With r2SCAN+rVV10, we obtain for RhAsSe (P213) a magnetization M of 0.00 μ_B/atom.